With r2SCAN, we obtain for Br6OsTl2 [Fm-3m] (keeping the K2OsBr6 lattice) a density of states within about 0.2 eV of the Fermi level of 0.549 states/eV per atom, a spin polarisation near the Fermi level of -100 % and a largest spin moment on one atom of 1.220 μB.

With PBEsol, we obtain for N2VZr [P4/mmm] (keeping the ZrTiN2 lattice) a density of states within about 0.2 eV of the Fermi level of 0.783 states/eV per atom, a mean Fermi velocity of 3.484 10⁵ m/s, a spin polarisation near the Fermi level of 48.89 % and a largest spin moment on one atom of 1.205 μB.

Calculations on Fe2SSe [P4/nmm] with LDA (remark: doubtful) yield a density of states within about 0.2 eV of the Fermi level of 0.637 states/eV per atom.

With PBE, we obtain for CuPt [P4/mmm] (at p = 9 GPa) a density of states within about 0.2 eV of the Fermi level of 0.864 states/eV per atom and a mean Fermi velocity of 4.098 10⁵ m/s.

With r2SCAN, we obtain for ThRh2Si2 [I4/mmm] (-1.2% biaxial strain in the (100) plane) a density of states within about 0.2 eV of the Fermi level of 0.497 states/eV per atom, an energy relative to the unstrained cell of 4.563 meV/atom and a mean in-plane stress, positive in tension of -3.672 GPa.

With PBE+D3(BJ), we obtain for AsIn4PSb2 [Cm] (remark: doubtful) a density of states within about 0.2 eV of the Fermi level of 0.034 states/eV per atom.

With r2SCAN, we obtain for CSiSnZr [Pmm2] a density of states within about 0.2 eV of the Fermi level of 0.638 states/eV per atom and a mean Fermi velocity of 3.916 10⁵ m/s.

With PBEsol, we obtain for OSeV [Cmmm] (-1.2% strain applied along the [100] axis) a density of states within about 0.2 eV of the Fermi level of 0.509 states/eV per atom, a spin polarisation near the Fermi level of 68.61 %, a largest spin moment on one atom of 1.092 μB, an energy relative to the unstrained cell of 2.198 meV/atom and a uniaxial stress, positive in tension of -4.013 GPa.